DFT results

With RPBE, we obtain for B2 AuZn in Pm-3m (remark: doubtful) an average Fermi velocity of 15.19 10⁵ m/s.

With PW91, we obtain for HfTiN2 in P-6m2 (remark: doubtful) an average Fermi velocity of 4.017 10⁵ m/s.

Calculations on tetragonal MgZnSe2 in #123 (+4.5% [110]/[001] shear strain) with DFT (LDA) yield an average Fermi velocity of 3.430 10⁵ m/s.

With DFT (LDA), we obtain for cubic NiSc in #221 (biaxially strained by +3% in the (001) plane, cell otherwise fixed) an average Fermi velocity of 6.000 10⁵ m/s, a strain energy of 22.20 meV atom⁻¹ and a direction-averaged in-plane stress σip (positive for tension) of 7.804 GPa.

With LAK, we obtain for tetragonal NiCu in #141 an average Fermi velocity of 2.088 10⁵ m/s.

With TPSS, we obtain for L12 Cu3Ag in Pm-3m (-2% biaxial strain in the (001) plane) (remark: doubtful) an average Fermi velocity of 8.437 10⁵ m/s.

With DFT-PBEsol, we obtain for trigonal NbAlN2 in #164 ((0001)-plane biaxial strain: -2.4%) (remark: doubtful) an average Fermi velocity of 4.518 10⁵ m/s.

With DFT-r2SCAN, we obtain for B2 LuAu in Pm-3m (+3% biaxial strain in the (001) plane) an average Fermi velocity of 7.558 10⁵ m/s and a direction-averaged in-plane stress σip (positive for tension) of 4.058 GPa.

Calculations on rock-salt EuS (uniaxial [111] strain of +0.8%) with DFT-PBEsol yield an average Fermi velocity of 1.484 10⁵ m/s and a maximum local spin moment of 6.750 Bohr magnetons.

When MnAu (body-centred tetragonal, c/a < 1, P4/mmm) is measured, the ordered moment is 4.2 μB (for Mn). With LDA (VWN), we obtain for rhombohedral MnAu in #166 (remark: not the ground state) an average Fermi velocity of 4.194 10⁵ m/s and a maximum local spin moment of 3.551 Bohr magnetons.

With rSCAN, we obtain for simple cubic Sn an average Fermi velocity of 13.51 10⁵ m/s.

Calculations on hcp Mg in #194 (at 1.5 GPa) with revTPSS yield an average Fermi velocity of 9.820 10⁵ m/s.

Calculations on LiIn in R-3m with optB88-vdW (remark: doubtful) yield an average Fermi velocity of 8.179 10⁵ m/s.

With DFT-PBEsol, we obtain for orthorhombic Zn in #69 (remark: doubtful) an average Fermi velocity of 15.38 10⁵ m/s.

Calculations on L12-ordered Au3Cu (uniaxial [001] strain of +1%) with DFT-r2SCAN yield an average Fermi velocity of 8.983 10⁵ m/s, a strain energy of 0.294 meV atom⁻¹ and a uniaxial stress (tension positive) of 0.647 GPa.

Calculations on cubic SrPb3 in #221 ((111)-plane biaxial strain: +3%) with SCAN (remark: doubtful) yield an average Fermi velocity of 5.321 10⁵ m/s.

Calculations on cubic YGa3 in #221 (at the lattice parameters of ScGa3) with DFT-r2SCAN (remark: doubtful) yield an average Fermi velocity of 7.269 10⁵ m/s.

Calculations on cubic Ag3Sb in #221 with r2SCAN+rVV10 (remark: doubtful) yield an average Fermi velocity of 10.83 10⁵ m/s.

Measurements on Fe3Al (Fm-3m) at ambient pressure find an ordered moment of 1.46 μB (for Fe, Fe II site, average). Calculations on Fe3Al in Fm-3m (at 10 GPa) with DFT-PBEsol yield an average Fermi velocity of 2.149 10⁵ m/s and a maximum local spin moment of 2.194 Bohr magnetons.

With DFT-r2SCAN, we obtain for hexagonal CoSe in #194 (uniaxial [0001] strain of +1.5%) (remark: doubtful) an average Fermi velocity of 2.989 10⁵ m/s.

With SCAN, we obtain for NiAs-type ScTe ((0001)-plane biaxial strain: +2%) (remark: doubtful) an average Fermi velocity of 3.798 10⁵ m/s.

Calculations on cubic TaN with DFT-PBEsol yield an average Fermi velocity of 10.14 10⁵ m/s.

Calculations on L12 Pd3Au in #221 ((110)-plane biaxial strain: +1%) with PW91 (remark: doubtful) yield an average Fermi velocity of 2.452 10⁵ m/s.

With SCAN, we obtain for hexagonal ZrN in #194 (remark: doubtful) an average Fermi velocity of 4.702 10⁵ m/s.

Calculations on trigonal HfMoN2 in #164 with DFT (LDA) (remark: doubtful) yield an average Fermi velocity of 3.537 10⁵ m/s.

With LDA (VWN), we obtain for L12 CuNi3 (at 4 GPa) an average Fermi velocity of 2.454 10⁵ m/s and a maximum local spin moment of 0.428 Bohr magnetons.

With DFT-PBEsol, we obtain for TiMoN2 in P-3m1 (+0.5% biaxial strain in the (0001) plane) an average Fermi velocity of 3.445 10⁵ m/s, a strain energy of 0.878 meV atom⁻¹ and a direction-averaged in-plane stress σip (positive for tension) of 3.317 GPa.

With PBE+SOC, we obtain for B2 MgRh an average Fermi velocity of 5.693 10⁵ m/s.

Calculations on tetragonal InAl2 in #139 with DFT (LDA) (remark: doubtful) yield an average Fermi velocity of 11.58 10⁵ m/s.

Calculations on rock-salt AgF in #225 with DFT-PBE yield an average Fermi velocity of 2.104 10⁵ m/s.

With DFT-PBE, we obtain for tetragonal NiMo2 in #139 (at the lattice parameters of TiMo2) (remark: doubtful) an average Fermi velocity of 1.946 10⁵ m/s.

Calculations on alpha′-Ag3In with DFT-PBE yield an average Fermi velocity of 11.80 10⁵ m/s.